Within r²SCAN+U, MnSnGeO<sub>6</sub> (Pna2<sub>1</sub>, #33) is found to have a total magnetic moment per atom of 0.0 μB/atom.